Crystal; Symmetry; System; Method; Result
CsHgGaF6; P312; +4.5% shear strain between [11-20] and [1-100]; DFT (r2SCAN); theoretical smallest direct gap 3.760 eV
MgPbSn2Se4; P2/m; +1.8% shear strain between [100] and [010]; MACE-MPA-0 (machine-learned potential); "energy relative to the unstrained cell 0.558 meV/atom; shear stress 0.370 GPa"
Sn₂SeTe; Pmn2₁, orthorhombic; +2.4% uniaxial deformation along [100]; r2SCAN+rVV10; volume 30.2 Å³/atom
C₂H₆Zn; P2₁/c, monoclinic; under 2 GPa pressure; DD-r2SCANH; theoretical smallest direct gap 7.151 eV